Calculated properties

Q: What does PBEsol give for MgZn3S2Se2 (P3m1) (pressure: 4 GPa)?
A: The volume is 20 Å³ per atom.